Simulation summary

[PBEsol+DMFT] BaIrRhP2 (I-4m2): long-time d-shell moment in the paramagnet (maximum over sites) = 0.036 Bohr magnetons, instantaneous d-shell moment (maximum over sites) = 1.185 Bohr magnetons, effective mass enhancement = 1.017
[r²SCAN] MgSc2Al9 (P4/mmm), Sc_Mg× defect, 48-atom cell: density of states within about 0.4 eV of the Fermi energy = 0.341 states/eV per atom